Calculated properties

compound  case  theory  remark  C 1s BE shift vs. C bonded to 3 H and N in ZrCp(NMe2)3(g) [eV]
pristine surface of amorphous InGaZnO₄  C atom (bonded to 3 H and N; one of 6 alike) of intact adsorbed ZrCp(NMe2)3, adsorbed at an areal density of 0.86/nm²  PBEsol ΔSCF on r2SCAN+rVV10 geometries  not checked against measurements; one small patch, and a learned potential made the glass; at best metastable, as a reacted form is lower  0.13